* C₆H₂Cl₂N₂O (space group P2₁2₁2₁): HSE06+D3(BJ) calculated direct band gap 2.946 eV
* USn (space group Pm3̄m): PBEsol+SOC net magnetization 1.4 μ_B/atom
* InSb₃S₂Te₄ (space group Pm): HSE06+D3 cell volume per atom 30 Å3/atom
* MgCd₃S₂Se₂ (space group R3m): PET-MAD-S 1.6 (machine-learned potential) lowest optical-branch frequency at the BZ center (negative for an imaginary mode) 51.89 cm-1